Simulation summary

Compound; Space group; Case; Functional; Result
WMo2Cr; P4mm; Re substituting for W, 1 in 8; r2SCAN meta-GGA; "lattice parameter a 3.084 Å; cell parameter along the c axis 6.167 Å; average nearest-neighbor distance at the 14-coordinate dopant site 2.842 Å; volume change per atom -0.225 %"
AgCd2TlS4; No. 121; O substituting for S, 1 in 16; r2SCAN meta-GGA; "lattice parameter a 5.884 Å; cell parameter along the c axis 11.49 Å; average nearest-neighbor distance at the 4-coordinate dopant site 2.265 Å; volume change per atom -2.683 %"
KCuSe; No. 194; Br substituting for Se, 1 in 8; r2SCAN meta-GGA; "lattice parameter a 4.226 Å; cell parameter along the c axis 9.726 Å; average nearest-neighbor distance at the 3-coordinate dopant site 2.745 Å; volume change per atom 4.154 %"
Mo2N3; No. 8; -; r2SCAN meta-GGA; "lattice parameter a 4.990 Å; cell length b 8.588 Å; cell parameter along the c axis 5.315 Å"